Simulation summary

Compound & Space group & Case & Functional & Result \\
\hline
ZnAuYLa & #99 & neutral V_Y center, 32 atoms per supercell & r²SCAN & electronic density of states near the Fermi level (within about 0.4 eV) 0.752 states/eV per atom \\
Nb₇S₁₂ & #12 & - & r2SCAN+D3(BJ) & calculated bandgap energy 0.0 eV \\
pyrochlore Pt₂Bi₂O₇ & - & As_Bi center, sublattice concentration 1/8 & r²SCAN & unit-cell parameter a 10.41 Å; average distance from the dopant site to its 8 nearest neighbors 2.487 Å; atomic volume change ΔΩ/Ω0 -0.307 % \\
Ga₃PAs₂ (1 1 0) surface & #36 & slab thickness = 11.6 Å & BEEF-vdW & valence band maximum below the vacuum level 5.3 eV \\